DFT results

compound & space group & system & theory & remark & (−1/0) acceptor level above the valence band [eV] & (−1/0) acceptor level below the conduction band [eV] \\
\hline
monoclinic HfO2 & P21/c & complex formed by fluorine in an interstitial position and hydrogen in an interstitial position (F(i)–H(i)), net magnetization 0 μB (q = 0), 1 μB (q = -1) & HSE06 & one charge is never the lowest (negative U) & 5.59 & 0.13 \\